Simulation summary

formula & space group & case & theory & remark & result \\
\hline
tetragonal ordered GaSb$_{0.5}$As$_{0.5}$ & P4mm & ultrathin sheet, 3L & PBE+D3(BJ) & doubtful & vacuum work function 4.98 eV \\
thortveitite-type yttrium disilicate & - & (110) slab, 10.8-Å-thick slab & PBE0@PBE & - & theoretical energy band gap 6.63 eV \\